| Compound | Symmetry | System | Method | Shortest Ta-Ta distance (among the unstrained crystal's neighbours, at the highest stress) [Å] | Longest Ta-Ta distance (among the unstrained crystal's neighbours, at the highest stress) [Å] |
|---|---|---|---|---|---|
| tantalum | Im-3m, #229 | under uniaxial tension along [211], all other stress components relaxed | r2SCAN meta-GGA | 2.81 | 3.71 |